Computed values

r²SCAN+rVV10 predicts that the band of the Si-Cl stretch of Cl bonded to Si (mixed with the motion of the slab's own bonds; one mode per cell) at the reacting site before the step Cl* + H* → HCl(g) (at the two atoms of one dimer (Si-Cl and Ge-H)) on otherwise uncovered (001) face of silicon in its 2×1 reconstruction (2.4 nm² surface cell) has an avg. bond length (stretching bonds) of 2.075 Å, a Cartesian force constant of the bonded pair projected onto the bond axis of 13.7 eV/Å² and a relative contribution of the named vibration to the band of 68 %.